When a surface N atom (bonded to 2 Si, and to Al of the adsorbate; 0.2 Å below the adsorbate-free surface's top heavy atom; N-Si 1.68 to 1.70 Å, N-adsorbate Al 1.98 Å) beside the adsorbed product of the step AlMe2(OiPr) → AlMe(OiPr)* + Me* on bare (0001) β-Si₃N₄ (adsorbate coverage of 0.67 per nm²) is calculated with r2SCAN on r2SCAN+rVV10 geometries (remark: the surface is metastable, as it has a lower form; the product may have lower forms), the ground-state QTAIM charge of N is -2.29 e and the Bader charge of N with the core hole (hole charge included) is -1.70 e.